h-TiAl2, neutral C interstitial defect (C_i), 36-atom cell, Ti-rich by PBEsol => E_form 0.15 eV
PtPdRu2Si4 (Pm), Zn substituting for Ru (site 2 of 2), 12.5% Zn by PBE => computed energy separation between the highest filled and lowest empty states 0.000 eV
CoPd(11-20) surface (P-6m2), 8.0 Å film by PBEsol => work function φ 4.72 eV
NbSSe, Bi replacing Nb (BiNb) in a sheet, 14.3% Bi by PBEsol => electronic DOS in a window of about ±0.4 eV centered on the Fermi energy 0.470 states/eV per atom